DFT results

At the optB88-vdW//r²SCAN+rVV10 level, the reaction MoOCl4 → MoOCl4* (between the inhibitors) at a full inhibitor layer of butanethiol (bound by BuSH → C4H9S* + ½ H2; 5.9 per nm²) on clean (110) facet of Mo (1.54 nm² supercell) (remark: not checked against measurements; the inhibitors move aside, over an unknown barrier; the top may be a constrained point on the way into the layer) shows a transition-state energy relative to the separated reactants of 0.54 eV.